Computed values

Task: estimate the DFT (LDA) result for CdO2Sn in P4mm, no. 99.
Answer: enthalpy of formation -1.06 eV/atom

Task: estimate the optB88-vdW result for Hf2WVO8 in Cmmm (remark: doubtful: it includes the strain energy of another functional's geometry).
Answer: enthalpy of formation -3.08 eV/atom

Task: estimate the PET-OMat-S (machine-learned potential) result for Ga7Pd3 in Im-3m, no. 229.
Answer: enthalpy of formation -0.41 eV/atom

Task: estimate the SevenNet-l3i5 (machine-learned potential) result for BaO6SnSrZr in F-43m, no. 216.
Answer: enthalpy of formation -2.72 eV/atom